{"compound": "amorphous Si65K16Ge10Mg9 oxide", "method": "DFT-r2SCAN", "remark": "a learned potential made the glass", "low-frequency dielectric constant": 5.37}
{"compound": "amorphous Se-Ge-Sb (23 at.% Ge and 21 at.% Sb, balance Se)", "method": "DFT-r2SCAN", "remark": "a learned potential made the glass", "low-frequency dielectric constant": 23.8}
{"compound": "amorphous Te-Sb-Si-Ga (31 at.% Sb, 19 at.% Si and 14 at.% Ga, balance Te)", "method": "DFT-r2SCAN", "remark": "a learned potential made the glass", "low-frequency dielectric constant": 26.0}
{"compound": "amorphous Al-B-O (cation ratio Al:B = 69:31)", "method": "DFT-r2SCAN", "remark": "a learned potential made the glass", "low-frequency dielectric constant": 7.10}
{"compound": "amorphous aluminum boron silicon oxide (Al0.76B0.18Si0.06O1.53)", "method": "DFT-r2SCAN", "remark": "a learned potential made the glass", "low-frequency dielectric constant": 7.83}
{"compound": "amorphous titanium niobium zirconium oxide (Ti0.58Nb0.33Zr0.09O2.165)", "method": "DFT-r2SCAN", "remark": "a learned potential made the glass", "low-frequency dielectric constant": 28.6}
{"compound": "amorphous Hf76Al24 oxynitride with 50% N", "method": "DFT-r2SCAN", "remark": "a learned potential made the glass", "low-frequency dielectric constant": 21.7}
{"compound": "amorphous IGZO (Ga:Zn:In = 59:28:13)", "method": "DFT-r2SCAN", "remark": "a learned potential made the glass", "low-frequency dielectric constant": 12.0}
{"compound": "amorphous As20Ge15Se45Te20", "method": "DFT-r2SCAN", "remark": "a learned potential made the glass", "low-frequency dielectric constant": 11.8}
{"compound": "a-(SiO2)0.837(Y2O3)0.105(Al2O3)0.058", "method": "DFT-r2SCAN", "remark": "a learned potential made the glass", "low-frequency dielectric constant": 6.37}
{"compound": "amorphous SiAlON (27.7 at.% Si, 9.2 at.% Al, 50.4 at.% O and 12.6 at.% N)", "method": "DFT-r2SCAN", "remark": "a learned potential made the glass", "low-frequency dielectric constant": 4.87}
{"compound": "amorphous H40N30Si30 at 2.188 g/cm³", "method": "DFT-r2SCAN", "remark": "a learned potential made the glass", "low-frequency dielectric constant": 6.02}
{"compound": "amorphous HfAlON (34.5 at.% Hf, 4.7 at.% Al, 30.4 at.% O and 30.4 at.% N)", "method": "DFT-r2SCAN", "remark": "a learned potential made the glass", "low-frequency dielectric constant": 22.4}
{"compound": "amorphous aluminum titanium zirconium oxide (Al0.7Ti0.18Zr0.12O1.65)", "method": "DFT-r2SCAN", "remark": "a learned potential made the glass", "low-frequency dielectric constant": 13.9}
{"compound": "amorphous SiON (34.7 at.% Si, 56.8 at.% O and 8.5 at.% N)", "method": "DFT-r2SCAN", "remark": "a learned potential made the glass", "low-frequency dielectric constant": 4.42}
{"compound": "amorphous silicon potassium zirconium oxide (Si0.74K0.2Zr0.06O1.7)", "method": "DFT-r2SCAN", "remark": "a learned potential made the glass", "low-frequency dielectric constant": 5.61}